Simulation summary

r2SCAN gives HfZr2GeS8 (space group Pmm2) a harmonic mean of the directional hole effective masses of 0.515 m_e.
PBE+D3 predicts that Al₆ZnSiN₈ (space group Pm, #6) has a harmonic mean of the directional hole effective masses of 1.248 m_e.
PBEsol gives Ba2SrTi3O9 (space group Cmmm) (+2.4% uniaxial strain along [100], other dimensions held) a harmonic mean of the directional hole effective masses of 1.174 m_e, a strain energy of 6.744 meV per atom and a stress along the uniaxial loading direction (positive for tension) of 7.557 GPa.
revPBE predicts that ZnCdMgO₃ (space group P3m1, #156) has a harmonic mean of the directional hole effective masses of 0.571 m_e, an arithmetic mean of the Voigt and Reuss shear moduli of 30.58 GPa, an E_VRH of 83.98 GPa, a single-crystal elastic constant C11 of 161.2 GPa and a single-crystal elastic constant C12 of 82.52 GPa.
LDA gives WHfO₅ (space group I4mm, #107) (remark: doubtful) a harmonic mean of the directional hole effective masses of 1.532 m_e.
PBE gives Al₃Sc₂BN₆ (space group P3m1, #156) a harmonic mean of the directional hole effective masses of 1.654 m_e.
mBJ predicts that KNbS3 (space group R3m) has a harmonic mean of the directional hole effective masses of 0.782 m_e.
PBE predicts that Pb₈SeTe₇ (space group C2/m, #12) (+0.8% [010] uniaxial strain) (remark: doubtful) has a harmonic mean of the directional hole effective masses of 0.130 m_e.